Simulation summary

[harmonic transition-state theory on RPBE//rev-vdW-DF2] H abstraction from CH3OH* forming CH3O* and H* on Ir(111) functionalized with 1.9 acac per nm², 1.61 nm² cell, acac: acetylacetonate (remark: the barrier may be too high, as the path starts above the reactants' lowest state; any barrier to entering the layer is left out): log10(sr) at 300 °C, with sr the reactive sticking coefficient without blocking by the layer = -9.1
[harmonic transition-state theory on optB88-vdW//rev-vdW-DF2] Mo((CH3)3CN)2(N(CH3)2)2* → Mo((CH3)3CN)(N(CH3)2)2* + (CH3)3CN* on Mo(321) at an O precoverage of 7.8 nm⁻², periodic surface cell of 1.67 square nanometres (remark: the same calculation in rev-vdW-DF2 missed its lab check on clean surfaces' barriers; may be too fast, as any rise to the separated fragments isn't counted): log10(sr) at 300 °C, with sr the reactive sticking coefficient without blocking by the layer = 0.0
[harmonic transition-state theory on rev-vdW-DF2] reaction Ni(tmeda)Cl2* → Ni(tmeda)Cl* + Cl* on Ni/Si-terminated NiSi(111) precovered with 5.2 Cl per nm², 1.54 nm² cell, tmeda: tetramethylethylenediamine (remark: this method missed its lab check on clean surfaces' barriers; the layer rearranges into a higher form than its reference, and a lower one may exist; the search may have missed a lower arrangement of the layer; any barrier to entering the layer is left out; may be too fast, as any rise to the separated fragments isn't counted): log10(sr) at 300 °C, with sr the reactive sticking coefficient without blocking by the layer = 0.0
[harmonic transition-state theory on rev-vdW-DF2] the reaction CoH(PF3)4* → Co(PF3)4* + H* on Si-terminated CoSi2(111) precovered with 6.1 Co per nm², 1.49 nm² cell (remark: this method missed its lab check on clean surfaces' barriers; the barrier may be far too high, as the path may not begin at the reactant's lowest pose; the program warned about an electronic state; only an estimate, as no saddle converged; may be too fast, as any rise to the separated fragments isn't counted): log10 γ at 300 °C, γ = reaction probability per gas-surface collision = -0.3
[harmonic transition-state theory on rev-vdW-DF2] the reaction Rh(MeCp)(chd)* → Rh(cyclo[CH2CHCHCHCHCH])(MeCp)* + H* on Rh(111) precovered with 7.6 CO per nm², 1.57 nm² cell, chd: 1,3-cyclohexadiene (remark: this method missed its lab check on clean surfaces' barriers; the barrier may be too high, as the path starts above the reactants' lowest state; any barrier to entering the layer is left out; may be too fast, as any rise to the separated fragments isn't counted): log10(sr) at 300 °C, with sr the reactive sticking coefficient without blocking by the layer = 0.0
[harmonic transition-state theory on RPBE//rev-vdW-DF2] dissociation of adsorbed H2 into 2 adsorbed H on Si-terminated TaSi2(10-12) precovered with Cl at 9.2 atoms/nm², periodic surface cell of 1.53 square nanometres (remark: the layer has a lower arrangement that the search missed; the surface itself rearranges; counts from the reactant's rearranged layer; the top may be too high, as its layer is in a higher form than the reactant's; may include a further rebuilding of the surface; the layer is metastable; getting through the layer probably has a higher barrier): log10(sr) at 300 °C, with sr the reactive sticking coefficient without blocking by the layer = -8.6
[harmonic transition-state theory on r2SCAN+rVV10//rev-vdW-DF2] surface reaction HCl(a) → Cl(a) + H(a) over Si-terminated PtSi(011) (cell axes b < a < c) precovered by Pt at 7.6 per nm², periodic surface cell of 1.58 square nanometres (remark: the same calculation in rev-vdW-DF2 missed its lab check on clean surfaces' barriers; the layer has a lower arrangement that the search missed; the saddle has no imaginary mode on a rigid slab): log10 γ at 300 °C, γ = reaction probability per gas-surface collision = -0.1
[harmonic transition-state theory on optB88-vdW//rev-vdW-DF2] Al(CH3)2Cl* → Al(CH3)2* + Cl* on Al/Sc-terminated Al3Sc(111) with 3.0 Cp/nm² preadsorbed, periodic surface cell of 2.03 square nanometres (remark: the same calculation in rev-vdW-DF2 missed its lab check on clean surfaces' barriers; the saddle has no imaginary mode on a rigid slab; the surface itself rearranges; may include a further rebuilding of the surface; may be too fast, as any rise to the separated fragments isn't counted): log10(sr) at 300 °C, with sr the reactive sticking coefficient without blocking by the layer = -0.6
[harmonic transition-state theory on rev-vdW-DF2] CH3CH2I* → CH2CH2I* + H* on Ru(0001) precovered with 9.8 O/nm², periodic surface cell of 1.02 square nanometres (remark: this method missed its lab check on clean surfaces' barriers; the barrier may be too high, as the path starts above the reactants' lowest state; any barrier to entering the layer is left out): log10(sr) at 300 °C, with sr the reactive sticking coefficient without blocking by the layer = -4.0
[harmonic transition-state theory on rev-vdW-DF2] dissociation of adsorbed H2 into 2 adsorbed H on Al-terminated Al3Ta(110) precovered with C at 10.0 atoms/nm², periodic surface cell of 1.4 square nanometres (remark: this method missed its lab check on clean surfaces' barriers; the surface itself rearranges; counts from the reactant's rearranged layer; may include a further rebuilding of the surface; a lower path may have been missed): log10(sr) at 300 °C, with sr the reactive sticking coefficient without blocking by the layer = -4.7
[harmonic transition-state theory on r2SCAN+rVV10//rev-vdW-DF2] reaction AlCpI2* → AlCpI* + I* on Al/Co-terminated CoAl(110) (remark: the same calculation in rev-vdW-DF2 missed its lab check on barriers; close to its periodic image, so may depend on the cell's size; the slab's lower magnetic state isn't used): log10 γ at 300 °C, γ = reaction probability per gas-surface collision = 0.0
[harmonic transition-state theory on r2SCAN+rVV10//rev-vdW-DF2] the reaction Ti(CH3)2Cp2* → Ti(CH2)(CH3)Cp2* + H* on Si-terminated C54-TiSi2(111) precovered with 8.8 Cl per nm², 1.82 nm² cell (remark: the same calculation in rev-vdW-DF2 missed its lab check on clean surfaces' barriers; the barrier may be far too high, as the path may not begin at the reactant's lowest pose; the surface itself rearranges; counts from the reactant's rearranged layer; the top may be too high, as its layer is in a higher form than the reactant's; may include a further rebuilding of the surface; only an estimate, as no saddle converged; may be too fast, as any rise to the separated fragments isn't counted): log10(sr) at 300 °C, with sr the reactive sticking coefficient without blocking by the layer = -25.1
[harmonic transition-state theory on rev-vdW-DF2] reaction HCl* → Cl* + H* on Ru/Si-terminated CsCl-type RuSi(110) precovered with 8.2 Cl per nm², periodic surface cell of 0.97 square nanometres (remark: this method missed its lab check on clean surfaces' barriers; the layer has a lower arrangement that the search missed; the surface itself rearranges; the layer rearranges into a higher form than its reference, and a lower one may exist; the search may have missed a lower arrangement of the layer): log10(sr) at 300 °C, with sr the reactive sticking coefficient without blocking by the layer = -5.5
[harmonic transition-state theory on RPBE//rev-vdW-DF2] the reaction Si3H8* → SiH3SiH2SiH2* + H* on Co/Si-terminated CoSi(100) precovered with 3.4 CO per nm², 1.17 nm² cell: log10(sr) at 300 °C, with sr the reactive sticking coefficient without blocking by the layer = 0.0
[harmonic transition-state theory on rev-vdW-DF2] the reaction AlH(CH3)2* → AlH(CH3)* + CH3* on Al-terminated RuAl(100) precovered with 2.5 (EtCp) per nm², 1.61 nm² cell (remark: this method missed its lab check on clean surfaces' barriers; the barrier may be too high, as the path starts above the reactants' lowest state; the layer rearranges into a higher form than its reference, and a lower one may exist; the search may have missed a lower arrangement of the layer; the barrier may be too low, as DFT didn't follow the whole path): log10(sr) at 300 °C, with sr the reactive sticking coefficient without blocking by the layer = -9.9
[harmonic transition-state theory on RPBE//rev-vdW-DF2] reaction Ni(dmap)2* → Ni(CH3N(CH3)CH2C(CH3)O)(dmap)* + H* on Al/Ni-terminated NiAl(110) precovered with 11.0 H per nm², 1.64 nm² cell, dmap: 1-dimethylamino-2-propoxide (remark: the saddle has no imaginary mode on a rigid slab; any barrier to entering the layer is left out; may be too fast, as any rise to the separated fragments isn't counted): log10(sr) at 300 °C, with sr the reactive sticking coefficient without blocking by the layer = -22.8
[harmonic transition-state theory on rev-vdW-DF2] the reaction MoCl5* → MoCl4* + Cl* on Si-terminated Mo3Si(110) precovered with 14.8 H per nm², 1.35 nm² cell (remark: this method missed its lab check on clean surfaces' barriers; the layer rearranges into a higher form than its reference, and a lower one may exist; a lower path, on which other bonds change too, may exist; any barrier to entering the layer is left out; may be too fast, as any rise to the separated fragments isn't counted): log10(sr) at 300 °C, with sr the reactive sticking coefficient without blocking by the layer = 0.0
[harmonic transition-state theory on rev-vdW-DF2] Al(CH3)2Cl(ads) → Al(CH3)2(ads) + Cl(ads) on Al3Ti(110) (Al termination, Br precoverage 8.6 nm⁻²), periodic surface cell of 1.4 square nanometres (remark: this method missed its lab check on clean surfaces' barriers; the layer has a lower arrangement that the search missed; the surface itself rearranges; counts from the reactant's rearranged layer; the top may be too high, as its layer is in a higher form than the reactant's; may include a further rebuilding of the surface; may be too fast, as any rise to the separated fragments isn't counted): log10(sr) at 300 °C, with sr the reactive sticking coefficient without blocking by the layer = -15.8
[harmonic transition-state theory on RPBE//rev-vdW-DF2] bond scission in SiF4* giving SiF3* + F* on Si-terminated tetragonal WSi2(112) after adsorption of an additional 14.5 Si atoms nm⁻², periodic surface cell of 1.24 square nanometres (remark: the barrier may be far too high, as the path may not begin at the reactant's lowest pose; the search may have missed a lower arrangement of the layer; DFT didn't follow the whole path): log10 γ at 300 °C, γ = reaction probability per gas-surface collision = -13.1
[harmonic transition-state theory on RPBE//rev-vdW-DF2] AlI3* → AlI2* + I* on Rh-precovered Al/Rh-terminated RhAl(110) (15.8 Rh/nm²), periodic surface cell of 1.01 square nanometres (remark: the surface itself rearranges; may be too fast, as any rise to the separated fragments isn't counted): log10 γ at 300 °C, γ = reaction probability per gas-surface collision = 0.0
[harmonic transition-state theory on rev-vdW-DF2] elementary step Si2Cl6* → 2 SiCl3* on a NiSi2(111) slab with Si termination and 5.2 CH2CHCH2/nm² precoverage, periodic surface cell of 1.15 square nanometres (remark: this method missed its lab check on clean surfaces' barriers; the layer has a lower arrangement that the search missed; the barrier may be too high, as the path starts above the reactants' lowest state; the surface itself rearranges; the layer rearranges into a higher form than its reference, and a lower one may exist; the search may have missed a lower arrangement of the layer; the barrier may be too low, as DFT didn't follow the whole path; may be too fast, as any rise to the separated fragments isn't counted): log10(sr) at 300 °C, with sr the reactive sticking coefficient without blocking by the layer = -56.5
[harmonic transition-state theory on optB88-vdW//rev-vdW-DF2] reaction Ti(N(CH3)2)2Cl2* → Ti(N(CH3)2)2Cl* + Cl* on Al-terminated γ-TiAl(110) precovered with 7.3 CH3 per nm², periodic surface cell of 1.37 square nanometres (remark: the same calculation in rev-vdW-DF2 missed its lab check on clean surfaces' barriers; the barrier may be far too high, as the path may not begin at the reactant's lowest pose; the surface itself rearranges; counts from the reactant's rearranged layer; any barrier to entering the layer is left out; may be too fast, as any rise to the separated fragments isn't counted): log10(sr) at 300 °C, with sr the reactive sticking coefficient without blocking by the layer = -8.3